DFT results

Q: What does vdW-DF3-opt1 give for Nb5Ni (space group Cmmm) (at 20 GPa)?
A: The density of states within about 0.2 eV of the Fermi level is 0.903 states/eV per atom.